With DFT-r2SCAN, we obtain for the Nb-Pd-Ag compound NbPd6Ag5 (Cmmm) a mean Bader charge on niobium atoms of 1.53 e, a mean Bader charge on palladium atoms of -0.29 e and a mean Bader charge on silver atoms of 0.04 e.

Calculations on Heusler Pd2ZrAl (Fm-3m) with DFT-r2SCAN yield a Drude plasma energy ħΩ_p of 4.69 eV, a root-mean-square Fermi velocity of 4.69 ×10⁵ m/s and a resistivity–mean free path product (ρλ) of 11.0 ×10⁻¹⁶ Ω m².

With DFT-r2SCAN, we obtain for the hafnium niobium nitride HfNb2N (P4/nmm) a N(E_F) including spin-orbit coupling of 0.56 per eV per atom and a cohesion energy calculated with SO coupling of 6.77 eV atom⁻¹.

With DFT-r2SCAN, we obtain for the Nb-Ir compound NbIr (P21/m) a modulus of rigidity (G) of 92.0 GPa, an elastic modulus of 246 GPa, a transverse contraction ratio of 0.34, a calculated density of 14.7 g/cm³, a bulk modulus under hydrostatic loading of 248 GPa and a universal anisotropy index A^U of 1.6. Experimentally, NbIr (L1_0, P4/mmm) has a Young's modulus of 268 GPa and a density of 15.2 g/cm³. Experimentally, NbIr (CuAu type, P4/mmm) has a bulk modulus of 301 GPa.

Calculations on Nd2Tc2O7 (Fd-3m) with DFT-r2SCAN yield a non-4f contribution to the total magnetic moment of 0.00 μB per formula unit.

With DFT-r2SCAN, we obtain for the nickel iridium selenide NiIr2Se4 (Fd-3m) a ratio of absorption cross-section to particle volume for a small sphere suspended in water at wavelengths of 400 to 700 nm of 14 μm²/μm³ and a ratio of absorption cross-section to particle volume for a small sphere suspended in water at wavelengths of 700 to 1350 nm of 8.5 μm²/μm³.

Calculations on the sodium thallium tin chloride Na3Tl3SnCl8 (R-3m) with r²SCAN+rVV10 yield an ab-plane hole mass of 2.4 m0 and a hole effective mass along the c axis of 36 m0.

With r²SCAN+U, we obtain for BiMn2SnO6 (P1) a stiffness coefficient c44 of 48.3 GPa, a stiffness coefficient c55 of 54.9 GPa, a stiffness coefficient c66 of 62.6 GPa, a stiffness coefficient c14 of 10.0 GPa, a stiffness coefficient c15 of -1.5 GPa and a stiffness coefficient c16 of 10.1 GPa.

Calculations on Cs2Po (Fm-3m) with r²SCAN+rVV10 yield a density-of-states mass of conduction electrons of 0.30 m0, an electron effective density of states (Nc) at 300 K of 4.2e+18 cm^-3, a ΔE to next CB of 1.76 eV, an effective mass of holes of 2.9 m0, a m*_DOS,h of 11 m0 and a 300 K effective density of valence-band states N_V of 9.6e+20 cm^-3.

With DFT-r2SCAN, we obtain for Ca5AuSi2 (I4/mcm) a stiffness coefficient c11 of 86.6 GPa, a stiffness coefficient c12 of 26.3 GPa, a stiffness coefficient c13 of 23.4 GPa, a stiffness coefficient c33 of 67.5 GPa, a stiffness coefficient c44 of 18.3 GPa and a stiffness coefficient c66 of 39.1 GPa.

Calculations on the calcium lanthanum palladium phosphide CaLaPd2P2 (P63/mmc) with DFT-r2SCAN yield an ε′(633 nm) of 3.6 and a dielectric loss factor ε″ at 633 nm wavelength of 10.

With DFT-r2SCAN, we obtain for the Ho-Ag-Ga compound Ho3Ag3Ga8 (Immm) a worst-axis resistivity scaling figure of merit ρ_0 × λ of 48.5 ×10⁻¹⁶ Ω m².